We ran PBE+D3(BJ) on Re3Se4Cl (space group P-1, #2) and found that its atomic volume is 22 A^3/atom.

We ran DFT (PBE) on the V_Br^{0} defect in Sn2KAsBr2 (space group P-6m2, #187) (calculated in a cell of 24 atoms) (remark: doubtful: the moment doesn't fit the electron count, so bands are partly filled on this k-mesh) and found that its M_tot per cell is 0.553 μB and its largest atomic spin magnetic moment is 0.135 μB.

We ran MACE-MPA-0 (machine-learned potential) on a neutral Ta-on-Si antisite (site 1 of 2) in TaTi3Si4 (space group Pmmm) (32-atom cell, from the pure elements) and found that its E_form is 0.7 eV.

When the (100) surface of TiZrGeSi3 (space group C2, #5) (film thickness 6.6 Å) is calculated with DFT (PBE), the workfunction is 4.1 eV.

When the Si_C defect in a sheet of carbon (C) (dopant: Si, 5.56%) is calculated with RPBE (remark: doubtful), the electron affinity (EA) is 3.9 eV.

We ran DFT (PBE) on GaAuGeTeSe3 (space group P1, #1) and found that its atomic volume is 28 A^3/atom.

We ran DFT (PBEsol) on the (10-10) surface of CuAl2 (space group P-3m1, #164) (film thickness 9.8 Å) and found that its density of states within about 0.2 eV of the Fermi energy is 0.357 states/eV per atom.

When MoW2Si6 (space group Fmmm, #69) is calculated with DFT (PBE) (remark: without LO-TO splitting), the highest-frequency Γ mode without LO–TO splitting is 432 cm-1.

When the (11-20) surface of B2NP (space group R3m, #160) (film thickness 7.2 Å) is calculated with optB88-vdW, the ionization energy is 5.3 eV.

We ran DFT-LDA on the (11-20) surface of AgCo (space group P-6m2, #187) (film thickness 5.4 Å) and found that its workfunction is 4.6 eV.

When the Cd_In defect (site 1 of 5) in GaIn5P6 (space group Pm, #6) (substitution level 1/10) is calculated with DFT-LDA, the ΔE_sub is 0.9 eV.

When Sr2CN2Cl2 (space group C2/m) is calculated with HSE06@PBE, the calculated direct band gap is 5.997 eV.